Simulation summary

Task: estimate the HSE06 result for the (110) surface of Au5Ag4Zn in P4/mmm (8.1 Å film) (remark: doubtful).
Answer: density of states within about 0.2 eV of the Fermi level 0.216 states/eV per atom

Q: What does r2SCAN give for K2ThAu2Te4 in C2/m?
A: The calculated band gap is 1.2 eV.

Task: estimate the PBEsol+D3(BJ) result for the (11-20) surface plane of KClF6 in R-3, No. 148 (11.2-Å-thick slab).
Answer: electron affinity 5.0 eV

Q: What does HSE06 give for the (110) surface plane of Ag5Al2 in I4/mmm, No. 139 (6.5-Å-thick slab)?
A: The calculated band gap is 0.0 eV.

Q: What does r2SCAN+rVV10 give for a neutral Br vacancy in TlBr in Cmcm (24-atom cell)?
A: The mean outward shift of the defect site's first shell of neighbours is -0.257 Å and the largest shift of a host atom is 0.674 Å.

Task: estimate the r2SCAN result for Mn at the Si position in trinickel silicide in Pm-3m, No. 221 (1 in every 8 substituted).
Answer: density of states within about 0.4 eV of the Fermi level 0.586 states/eV per atom, spin polarisation near the Fermi level -23.45 %, net spin moment of the cell 7.906 μB and largest spin moment on one atom 3.740 μB

Q: What does PBEsol give for P substituting for N (next to 1 Y and 5 Zr) in YZr2N3 in I4/mmm (1 in 15)?
A: The substitution energy is 2.5 eV.

Q: What does HSE06 give for HfIrSn in F-43m, No. 216 (remark: doubtful: it includes the strain energy of another functional's geometry)?
A: The formation energy is -0.8 eV/atom.